Computed values

The V<sub>Zn</sub>-Ga<sub>Zn</sub> associate in IGZO (InGaZnO<sub>4</sub>) (P2/m, No. 10) (Ga and Zn ordered in rows, charge -1, atom: O with 3 Ga at 1.85 to 2.03 Å, 2.0 Å from the defect) was studied in HSE06 ΔSCF on r²SCAN geometries (remark: such values missed their lab check), where its O 1s XPS chemical shift vs. the equivalent site in the defect-free crystal equals -0.40 eV and its O 1s core-level binding energy shift relative to the average over O sites in the perfect crystal equals -0.13 eV.